Simulation summary

* gas-phase ion-pair formation e⁻ + CF3CHFCF3 → i-C3F7⁺ + H⁻ + e⁻, parent molecule: 1,1,1,2,3,3,3-heptafluoropropane: CCSD(T)//ωB97X-D3(BJ) (remark: not checked against measurements) thermodynamic threshold (T = 0 K) 13.69 eV
* amorphous In-Ga-Zn oxide (In:Ga:Zn = 1:1:2), O atom (bonded to 1 In, 1 Ga and 1 Zn at 1.85 to 2.08 Å), defect-free, quenched sample 7: r²SCAN (remark: such values missed their lab check; a learned potential made the glass) ¹⁷O C_Q 3.98 MHz, asymmetry ηQ of the quadrupole coupling tensor 0.52
* amorphous In-Ga-Zn oxide (In:Ga:Zn = 4:1:1), O atom (bonded to 3 In; to 4 In without the defect; 2.91 Å from the defect) at interstitial H (charge -1; as H on metal; nearest metals In at 1.9 Å, In at 2.0 Å, In at 2.7 Å, In at 2.9 Å and In at 3.5 Å): r²SCAN (remark: not checked against measurements; a learned potential made the glass; usually not the lowest form at this charge; without the cell's charged background, about 0.2 eV higher per unit of positive charge; with the core hole its sign may differ) initial-state O 1s binding energy relative to the average for oxygen in the defect-free film -0.14 eV, O 1s BE shift (initial state only, same atom, defective minus pristine) -0.27 eV
* amorphous InZnO_x (In/Zn = 1/5), Zn atom (bonded to 5 O; 3.38 Å from the defect) at interstitial H (charge -1; as H on metal; nearest metals Zn at 1.6 Å, Zn at 1.9 Å, Zn at 2.1 Å, Zn at 3.0 Å and Zn at 3.1 Å): HSE06 on r2SCAN geometries (remark: such values missed their lab check; a learned potential made the glass; usually not the lowest form at this charge) ⁶⁷Zn NQCC (C_Q) 9.0 MHz
* aqueous scission of the Si-Si bond in SiHF-Si by water, assisted by H3PO4, on the edge of a 10-atom silicon cage terminated with H, a cluster model of Si (100), associative attack at 1 molar etchant, with 3 more water molecules included explicitly: r2SCAN-D4/SMD//B3LYP-D4 (remark: this method missed its lab check) ΔG of the product complex vs. separated reactants (25 °C) -47.1 kJ mol⁻¹
* amorphous Ga-Zn oxide (Ga:Zn = 5:1), O atom (bonded to 2 Ga and 1 Zn; 3.22 Å from the defect) at an O vacancy with one H 3.9 Å away (charge +1; as H on metal; the missing O was bonded to 3 Ga; the metals nearest to the vacant site are Ga at 1.8 Å, Ga at 2.1 Å, Ga at 2.4 Å, Ga at 2.9 Å and Ga at 3.2 Å): LAK on r2SCAN geometries (remark: such values missed their lab check; a learned potential made the glass) ¹⁷O C_Q 2.67 MHz
* saddle point for N migration into the Al-terminated (110) surface of Al3Ti, 1.4 N/nm², most stable surface site ↔ most stable subsurface site within the top 2.15 Å: rev-vdW-DF2 N vibrational frequency (lower of two transverse modes, frozen lattice) 444 cm-1, N vibrational frequency (higher of two transverse modes, frozen lattice) 597 cm-1
* single Ga atom adsorbed on monolayer 1T-ZrS2: GGA-PBEsol (remark: the same calculation in r2SCAN+rVV10 missed its lab check on metal adatoms) adsorption energy relative to the free atom (negative = bound) -2.857 eV
* hydroxylated monoclinic ZrO2 (-111) facet with 4.5 μ-OH groups per nm², C atom (bonded to 3 H and N; one of 8 alike) of intact adsorbed Sn(NMe2)4, θ = 0.75 nm⁻²: HSE06 ΔSCF on r2SCAN+rVV10 geometries (remark: its lab check passed, but had no case like this; a bond of the surface opens) C 1s binding energy (referenced to the vacuum level of the adsorbate-free surface, calibrated to one measured line) 289.80 eV
* monoclinic HfO2, C_O–Sc_Hf, charge +3, on the O site with 3 Hf at 2.04 to 2.14 Å, atom: O with 1 C at 1.36 Å, 1 Sc at 2.31 Å and 2 Hf at 2.31 to 2.33 Å, 1.4 Å from the defect: r2SCAN ΔSCF (remark: such values missed their lab check) O 1s binding energy shift with respect to the corresponding site in the pristine bulk 3.29 eV, O 1s BE shift referenced to the mean over O sites in the pristine host 3.04 eV, initial-state contribution to the O 1s core-level shift relative to the same site in the perfect crystal 3.09 eV, screening contribution to the O 1s binding-energy shift with respect to the corresponding site in the pristine crystal 0.20 eV
* monolayer SnS2 on a polar monolayer of α-In2Se3-type In2Te3, 2×2 on √3×√3 cells, rotated by 30°, the polar layer strained to fit, the polar layer's dipole away from SnS2, which lies on its sixfold side: rev-vdW-DF2 (remark: not checked against measurements; rough, as the gap is nearly or fully closed) calculated band gap Eg 0.06 eV
* tetragonal P42/nmc Hf0.5Zr0.5O2 with Al and P substituting 3.12% and 3.12% of the cations, respectively, unstressed, disorder represented by a single Hf15Zr15AlPO64 quasirandom cell: r2SCAN+rVV10 (remark: the tetragonal cell is distorted, and is tetragonal only on average) density (ρ) 8.022 g/cm3
* dehydrated surface of amorphous SiO2 with strained, exposed silicon sites and free OH groups at 1.4 nm⁻², band of the bend of OH bonded to Si (one mode per cell) at the reacting site before the step O-H* + SiMe3(NMe2) → O-SiMe3* + HNMe2, cell area 1.5 nm²: GGA-PBEsol (remark: such values missed their lab check in r2SCAN+rVV10; one small patch, and a learned potential made the glass) harmonic normal-mode frequency 832 cm-1
* F/Au(100) with 11.9 F atoms nm⁻² adsorbed on the originally clean surface, reaction F(g) → F(surface), 1.34 nm² surface cell: rev-vdW-DF2//r2SCAN+rVV10 (remark: r2SCAN+rVV10 missed its lab check; a rebuilt layer, which a real surface needn't reach) mean reaction energy between zero coverage and this coverage -2.87 eV
* clean Si(001)-2×1, band of the Ge-H stretch of GeH2 bonded to Ge (the lower in wavenumber of 2 such; one mode per cell) at the reacting site after the step Ge2H6(g) → Ge2H5* + H* (at the two atoms of one dimer (bare Si and bare Ge)), 2.4 nm² cell: rev-vdW-DF2 (remark: not checked against measurements; the product may have lower forms) per-cell infrared absorption intensity for light polarized normal to the surface 8.5 km/mol
* a Si vacancy near the interface of HfO2 on Si(001), 1.6 Å into the Si from interface 2, the lower (001) face of Si against HfO2, at a site bonded to 4 Si: HSE (remark: one site in one model; a charge may be bound only by the small cell) net spin magnetic moment in charge state -1 1 μ_B, shortest Si···Si separation across the vacancy, charge state -1 2.96 Å, largest atomic Hirshfeld spin population, on Si, charge state -1 0.53 μ_B